Crystal	System	Theory	Remark	Thermochemical threshold energy at 0 K [eV]
electron-impact fragmentation of GeClBr gas into the cation GeBr⁺ and the atomic anion Cl⁻	-	CCSD(T)//ωB97X-D3(BJ)	not checked against measurements	7.75
gas-phase negative ion formation via e⁻ + GeHCl2 → GeCl2 + H⁻	-	PBE0-D3(BJ)//ωB97X-D3(BJ)	not checked against measurements	0.71
gas-phase dissociative electron attachment e⁻ + Ni(EtCp)F → Ni(EtCp) + F⁻	-	ωB97M-V//ωB97X-D3(BJ)	not checked against measurements	1.85
gas-phase dissociative electron attachment e⁻ + SnH2Et2 → SnHEt2 + H⁻	-	CCSD(T)//ωB97X-D3(BJ)	not checked against measurements	2.51
gas-phase dissociative ionization e⁻ + InMe2(NCO) → InMe2 + NCO⁺ + 2 e⁻	-	ωB97M-V//ωB97X-D3(BJ)	not checked against measurements	15.85
gas-phase ion-pair formation e⁻ + nBuOH → nBu⁺ (rearranged) + OH⁻ + e⁻	parent molecule: 1-butanol	PBE0-D3(BJ)//ωB97X-D3(BJ)	not checked against measurements	9.31
gas-phase dissociative electron attachment e⁻ + AlH(OMe)2 → AlH(OMe)⁻ + OCH3	-	CCSD(T)//ωB97X-D3(BJ)	not checked against measurements	3.82
gas-phase dissociative ionization e⁻ + MoCl4(PMe3) → MoCl3(PMe3) + Cl⁺ + 2 e⁻	-	PBE0-D3(BJ)//ωB97X-D3(BJ)	not checked against measurements; a ground state's spin is unsure	16.36
the gas-phase dissociative electron attachment e⁻ + Ir(SiH3) → Ir + SiH3⁻	-	PBE0-D3(BJ)//ωB97X-D3(BJ)	not checked against measurements	1.71
e + NiFCl → Cl + NiF+ + 2e (dissociative ionization, gas phase)	-	PBE0-D3(BJ)//ωB97X-D3(BJ)	not checked against measurements	13.39
gas-phase ion-pair formation e⁻ + RuMe → Ru⁺ + CH3⁻ + e⁻	-	B2GP-PLYP-D3(BJ)//ωB97X-D3(BJ)	not checked against measurements; an atom's spin-orbit lowering may be too small	9.42
the gas-phase dissociative ionization e⁻ + SnH2(OH2) → SnH2 + H2O⁺ + 2 e⁻	-	r²SCAN-D4//ωB97X-D3(BJ)	not checked against measurements	12.91
the gas-phase dissociative ionization e⁻ + ReO(OMe) → Re(OMe) + O⁺ + 2 e⁻	-	B2GP-PLYP-D3(BJ)//ωB97X-D3(BJ)	not checked against measurements	20.89
gas-phase ion-pair formation e⁻ + SiMe2(tBu) → SiMe2⁻ + tBu⁺ + e⁻	-	r²SCAN-D4//ωB97X-D3(BJ)	not checked against measurements	8.42
electron-impact ion-pair formation from gas-phase CrO2I2 giving I⁺ and CrO2I⁻	-	PBE0-D3(BJ)//ωB97X-D3(BJ)	not checked against measurements; the double hybrid and the other functionals disagree; includes a large, rough spin-orbit shift	8.50
gas-phase dissociative electron attachment e⁻ + HfBr(NMe2)3 → HfBr(NMe2)2⁻ + NMe2	-	r²SCAN-D4//ωB97X-D3(BJ)	not checked against measurements	3.66